DFT results

We ran HSE06 on Cs5As6I (P-6m2, hexagonal) and found that its calculated band gap is 0.44 eV.

We ran r²SCAN on LiSr4CeCd4As7 (R3m, rhombohedral) (spin-paired calculation) and found that its calculated band gap is 0.27 eV.

We ran revTPSS on Mg4RhCu (P6222) and found that its calculated band gap is 0.00 eV.

When K3CuO (Pm-3m) is calculated with HSE06, the calculated band gap is 1.50 eV.

When CdZnSb4 (P212121, orthorhombic) is calculated with HSE06, the calculated band gap is 1.23 eV.

When Li4Al3NbO8 (P63/mmc, hexagonal) is calculated with TASK, the calculated band gap is 2.43 eV.

When CdAs2Cl2 (R-3m, rhombohedral) is calculated with r2SCAN+D4, the calculated band gap is 1.44 eV.

When SrCd2Sb2 (Pnma, orthorhombic) is calculated with HSE06, the calculated band gap is 0.77 eV.

When CuB3SeS3 (Immm, orthorhombic) is calculated with HSE06, the calculated band gap is 1.79 eV.

We ran HSE06 on RaBr2 (Fm-3m, cubic) and found that its calculated band gap is 5.40 eV.

When SrPbO2 (P21/m, monoclinic) is calculated with DD-r2SCANH with spin-orbit coupling, the calculated band gap is 3.89 eV.

We ran HSE06 on Ho6WO12 (R-3, rhombohedral) (remark: 4f levels left out) and found that its calculated band gap is 4.48 eV.

Experimentally, HfO2 (amorphous) has a band gap of 5.7 eV (electron energy loss spectroscopy). When HfO2 (P42/nmc, tetragonal) is calculated with r²SCAN, the calculated band gap is 5.26 eV.

We ran HSE06 on MgPtO3 (P21/c, monoclinic) and found that its calculated band gap is 3.48 eV.

We ran HSE06 on NdRhTe (F-43m) (remark: 4f levels left out) and found that its calculated band gap is 1.21 eV.

When zircon-type YAsO4 (I41/amd) is calculated with HSE06, the calculated band gap is 6.11 eV.

When CrWO4 (P-1, triclinic) is calculated with HSE06, the calculated band gap is 1.47 eV.

When CoFeO2(OH)2 (C2/m) is calculated with HSE06, the calculated band gap is 2.68 eV.

When HfOS (R-3m, rhombohedral) is calculated with HSE06, the calculated band gap is 3.40 eV.

When TiGe2N4 (R-3m, rhombohedral) is calculated with HSE06+D3, the calculated band gap is 2.06 eV.

When TlBi3 (Im-3m, cubic) is calculated with r2SCAN+rVV10, the calculated band gap is 0.00 eV.

When BiCuO2 (P21/m) is calculated with DD-RSH-CAM with spin-orbit coupling, the calculated band gap is 2.49 eV.

In experiments on ZnO (P63mc), the band gap is 3.2 eV (wurtzite). We ran r²SCAN on wurtzite ZnO and found that its calculated band gap is 1.23 eV.

When HfP2O6 (Pa-3) is calculated with HSE06, the calculated band gap is 6.50 eV.